r2SCAN run on Sr3Zn2Ge2 (space group C2/m, #12) finished: ρλ along the worst axis = 62.6 ×10⁻¹⁶ Ω m²
r2SCAN run on V12NiAl3 (space group Pmmm, #47) finished: ρλ along the worst axis = 20.4 ×10⁻¹⁶ Ω m², current spin polarisation P = 0.0 %
r2SCAN run on Sc3CuSi3 (space group C2/m, #12) finished: ρλ along the worst axis = 50.6 ×10⁻¹⁶ Ω m²
r2SCAN run on Mo5Ge3C (space group P63/mcm) finished: ρλ along the worst axis = 23.3 ×10⁻¹⁶ Ω m²
r2SCAN run on CrPd6Sn (space group P4/mmm, #123) finished: ρλ along the worst axis = 16.2 ×10⁻¹⁶ Ω m²
r2SCAN run on Sr2Pt4AuAs3 (space group P-4m2) finished: ρλ along the worst axis = 32.0 ×10⁻¹⁶ Ω m²
r2SCAN run on HfZrIr2 (space group Cmcm, #63) finished: ρλ along the worst axis = 55.7 ×10⁻¹⁶ Ω m²
r2SCAN run on La2AgAu3 (space group Fmmm) finished: ρλ along the worst axis = 18.6 ×10⁻¹⁶ Ω m²
r2SCAN run on ZrFe2BC (space group Cmcm, #63) finished: ρλ along the worst axis = 36.3 ×10⁻¹⁶ Ω m²
r2SCAN run on La2Pt4AgSb3 (space group P-4m2, #115) finished: ρλ along the worst axis = 55.6 ×10⁻¹⁶ Ω m²
r2SCAN run on Zr6AlSn (space group P-6m2, #187) finished: ρλ along the worst axis = 38.3 ×10⁻¹⁶ Ω m²
r2SCAN+rVV10 run on Y2PtTe (space group R-3m, #166) finished: ρλ along the worst axis = 28.4 ×10⁻¹⁶ Ω m²
r2SCAN run on Ag4AuAl (space group Cmmm, #65) finished: ρλ along the worst axis = 12.3 ×10⁻¹⁶ Ω m²
r2SCAN run on Ba2MgCu3As4 (space group P-4m2, #115) finished: ρλ along the worst axis = 279 ×10⁻¹⁶ Ω m²
r2SCAN run on Sc2Pd8Te (space group P4/mmm, #123) finished: ρλ along the worst axis = 28.2 ×10⁻¹⁶ Ω m²
r2SCAN run on Sr2RhAg (space group P4/mmm, #123) finished: ρλ along the worst axis = 30.7 ×10⁻¹⁶ Ω m²
r2SCAN run on Pd12Cu3In (space group P4/mmm) finished: ρλ along the worst axis = 9.64 ×10⁻¹⁶ Ω m²
r2SCAN run on BaIn2Ga2 (space group I4/mmm, #139) finished: ρλ along the worst axis = 32.2 ×10⁻¹⁶ Ω m²
r2SCAN run on Y2GeSi (space group P2_1/m, #11) finished: ρλ along the worst axis = 71.4 ×10⁻¹⁶ Ω m²
r2SCAN run on HfRh5Ga4 (space group P4/mmm, #123) finished: ρλ along the worst axis = 25.5 ×10⁻¹⁶ Ω m²
r2SCAN+U run on Ba2NiIr3O12 (space group C2/m, #12) finished: ρλ along the worst axis = 59.0 ×10⁻¹⁶ Ω m², current spin polarisation P = -15 %
r2SCAN run on La2Rh3IrSb4 (space group P-4m2) finished: ρλ along the worst axis = 27.8 ×10⁻¹⁶ Ω m², current spin polarisation P = 7 %
r2SCAN run on LaMnAl11 (space group C2/m, #12) finished: ρλ along the worst axis = 24.7 ×10⁻¹⁶ Ω m²
r2SCAN run on Sr2Mg3Cu2 (space group C2/m, #12) finished: ρλ along the worst axis = 22.1 ×10⁻¹⁶ Ω m²
r2SCAN run on Zr2IrZn6 (space group P-3m1, #164) finished: ρλ along the worst axis = 32.0 ×10⁻¹⁶ Ω m²
r2SCAN run on SmPtSi (space group I4_1md, #109) finished: ρλ along the worst axis = 19.6 ×10⁻¹⁶ Ω m²
r2SCAN run on Sr2Ca2Pd15 (space group R-3m, #166) finished: ρλ along the worst axis = 19.3 ×10⁻¹⁶ Ω m²
r2SCAN run on Ca2Ni3Ga5 (space group Ibam) finished: ρλ along the worst axis = 23.2 ×10⁻¹⁶ Ω m², current spin polarisation P = 9 %
r2SCAN run on Ni3Cu2 (space group R-3m, #166) finished: ρλ along the worst axis = 14.4 ×10⁻¹⁶ Ω m²
r2SCAN run on SmRh2Ge2 (space group I4/mmm, #139) finished: ρλ along the worst axis = 20.6 ×10⁻¹⁶ Ω m²
r2SCAN run on CaAgGe (space group Imm2) finished: ρλ along the worst axis = 40.7 ×10⁻¹⁶ Ω m²
r2SCAN run on Ta2Ru3Ga (space group P4/mmm, #123) finished: ρλ along the worst axis = 221 ×10⁻¹⁶ Ω m²